Ag2HgGeS4 (I-42m) by DSH -> theoretical band gap 1.58 eV
BaMnWO6 (P312), +1% uniaxial strain along [11-20] by CHGNet 0.3.0 (machine-learned potential) -> lowest optical phonon at the zone centre (negative if imaginary) 69.52 cm⁻¹